First-principles data

compound & case & functional & result \\
\hline
interstitial H atom just below the stepped (211) surface of iridium & the most weakly bound atom of an adsorbed layer of 9.6 H atoms/nm² (7 per cell), with the others left on the surface, most stable site 2.15 to 4.3 Å deep & rev-vdW-DF2 & largest displacement of a host atom (in the cell, from all its H atoms together) 0.09 Å; strain energy of the host lattice (in the cell, from all its H atoms together) 0.29 eV \\
interstitial N atom just below the stepped (321) surface of molybdenum & 1.8 N atoms/nm², most stable site 2.15 to 4.3 Å deep & rev-vdW-DF2 & largest displacement of a host atom 0.51 Å; strain energy of the host lattice 1.54 eV \\